Simulation summary

- orthorhombic YAuAg (Cmcm): DFT-PBEsol frequency of the lowest Γ-point optical mode (negative values denote imaginary frequencies) 63.59 1/cm, dimensionless electron–phonon coupling λ_el-ph 0.358, electron MFP at 300 K 8.170 nm
- rhombohedral Li₂Cd₂PAs (R3m): SevenNet-l3i5 (machine-learned potential) frequency of the lowest Γ-point optical mode (negative values denote imaginary frequencies) 50.57 1/cm
- rhombohedral Ga₆AlP₃Sb₄ (R3m): DFT-r2SCAN frequency of the lowest Γ-point optical mode (negative values denote imaginary frequencies) 31.06 1/cm, lattice thermal conductivity at 300 K, averaged over x, y and z 17.21 W/(m K), phonon thermal conductivity perpendicular to the c-axis at 300 K 19.65 W/(m K), κ_L along the c axis at 300 K 12.32 W/(m K), average lattice thermal conductivity of the isotopically pure crystal at 300 K 17.54 W/(m K)
- trigonal MgCd₂S₃ (P3m1): DFT-PBEsol frequency of the lowest Γ-point optical mode (negative values denote imaginary frequencies) 38.70 1/cm, lattice thermal conductivity at 300 K, averaged over x, y and z 10.29 W/(m K), phonon thermal conductivity perpendicular to the c-axis at 300 K 11.17 W/(m K), κ_L along the c axis at 300 K 8.541 W/(m K), average lattice thermal conductivity of the isotopically pure crystal at 300 K 10.63 W/(m K)
- orthorhombic Zn₃S₂Se (Imm2): DFT-PBEsol frequency of the lowest Γ-point optical mode (negative values denote imaginary frequencies) 74.34 1/cm, lattice thermal conductivity at 300 K, averaged over x, y and z 20.25 W/(m K), average lattice thermal conductivity of the isotopically pure crystal at 300 K 21.51 W/(m K)
- KNaAsH (P3m1): r2SCAN+D3(BJ)-ATM frequency of the lowest Γ-point optical mode (negative values denote imaginary frequencies) 65.58 1/cm, orientationally averaged electronic relative permittivity ε_r,∞ 4.634, n_avg (long-wavelength limit, mean over directions) 2.153
- tetragonal ZrPd₂Au (I4/mmm), 5 GPa: DFT-r2SCAN frequency of the lowest Γ-point optical mode (negative values denote imaginary frequencies) 126.9 1/cm
- hexagonal NiCo₂SiGe (P-6m2): DFT-HSE06 frequency of the lowest Γ-point optical mode (negative values denote imaginary frequencies) 86.62 1/cm
- monoclinic PbSi₅ (C2/m), -1.2% (001) biaxial strain: DFT-r2SCAN frequency of the lowest Γ-point optical mode (negative values denote imaginary frequencies) 40.84 1/cm
- rhombohedral VNbCN (R-3m): SevenNet-l3i5 (machine-learned potential) frequency of the lowest Γ-point optical mode (negative values denote imaginary frequencies) -174.5 1/cm
- trigonal Sc₂HfIr₂ (P-3m1), +0.75% uniaxial strain parallel to [11-20]: DFT-r2SCAN frequency of the lowest Γ-point optical mode (negative values denote imaginary frequencies) 120.3 1/cm
- monoclinic AgAu₂ (C2/m): EAM (force field) frequency of the lowest Γ-point optical mode (negative values denote imaginary frequencies) 67.12 1/cm
- trigonal ZrPt₂Se₆ (P-3m1): r2SCAN+D3(BJ) frequency of the lowest Γ-point optical mode (negative values denote imaginary frequencies) 24.70 1/cm
- cubic Ti₂NbIn (Fm-3m): PET-OMat-S (machine-learned potential) frequency of the lowest Γ-point optical mode (negative values denote imaginary frequencies) 149.7 1/cm
- ZnSe (P3m1): DFT-HSE06 frequency of the lowest Γ-point optical mode (negative values denote imaginary frequencies) 21.46 1/cm
- BeAg2TiSe4 (I-4): DFT-HSE06 frequency of the lowest Γ-point optical mode (negative values denote imaginary frequencies) 34.74 1/cm
- monoclinic MgZnPoTe (Cc): DFT-PBEsol frequency of the lowest Γ-point optical mode (negative values denote imaginary frequencies) 39.03 1/cm
- monoclinic Cu₂Ga₂STe₃ (C2): DFT-r2SCAN frequency of the lowest Γ-point optical mode (negative values denote imaginary frequencies) 63.31 1/cm
- tetragonal TaTiNi₂Ge₄ (P4mm), 10 GPa: DFT-HSE06 frequency of the lowest Γ-point optical mode (negative values denote imaginary frequencies) 119.2 1/cm
- orthorhombic MgHgTe₂ (Pmn2₁): HISS frequency of the lowest Γ-point optical mode (negative values denote imaginary frequencies) 12.73 1/cm
- tetragonal Ti₂W (I4/mmm), -3% (001) biaxial strain: DFT-r2SCAN frequency of the lowest Γ-point optical mode (negative values denote imaginary frequencies) 184.2 1/cm
- orthorhombic Mg₃Ag₂Zn (Cmmm): PET-OMat-S (machine-learned potential) frequency of the lowest Γ-point optical mode (negative values denote imaginary frequencies) 35.72 1/cm
- cubic ScLaInSn (F-43m): DFT-PBEsol frequency of the lowest Γ-point optical mode (negative values denote imaginary frequencies) 113.6 1/cm
- trigonal ZrWS₃Te (P3m1): r2SCAN+rVV10 frequency of the lowest Γ-point optical mode (negative values denote imaginary frequencies) 21.35 1/cm
- zinc-blende SiGe (F-43m), +1.2% biaxial strain in the (111) plane: DFT-PBEsol frequency of the lowest Γ-point optical mode (negative values denote imaginary frequencies) 396.9 1/cm, lattice thermal conductivity at 300 K, averaged over x, y and z 104.9 W/(m K), phonon thermal conductivity perpendicular to the c-axis at 300 K 105.1 W/(m K), κ_L along the c axis at 300 K 104.6 W/(m K), average lattice thermal conductivity of the isotopically pure crystal at 300 K 147.6 W/(m K)
- tetragonal K₂Li₂SeTe (P4mm): PET-MAD-S 1.6 (machine-learned potential) frequency of the lowest Γ-point optical mode (negative values denote imaginary frequencies) 78.74 1/cm
- CsHO (Cmc21), -3% biaxial strain in the (001) plane: r2SCAN+D3(BJ) frequency of the lowest Γ-point optical mode (negative values denote imaginary frequencies) 64.23 1/cm, orientationally averaged electronic relative permittivity ε_r,∞ 2.858, n_avg (long-wavelength limit, mean over directions) 1.690
- triclinic Ag₂SnGeAs₂ (P1): MACE-MPA-0 (machine-learned potential) frequency of the lowest Γ-point optical mode (negative values denote imaginary frequencies) 33.18 1/cm
- monoclinic Sr₂HgO₂Br₂ (C2/m): WC frequency of the lowest Γ-point optical mode (negative values denote imaginary frequencies) 63.34 1/cm
- tetragonal ScAg₂Si₂ (I4/mmm), constrained to the EuAg₂Si₂ lattice: DFT-r2SCAN frequency of the lowest Γ-point optical mode (negative values denote imaginary frequencies) 52.24 1/cm
- orthorhombic CsRbO₂ (Imm2): DFT (LDA) frequency of the lowest Γ-point optical mode (negative values denote imaginary frequencies) 89.46 1/cm
- cubic CoNi₃In₄ (Im-3m): DFT-r2SCAN frequency of the lowest Γ-point optical mode (negative values denote imaginary frequencies) 67.25 1/cm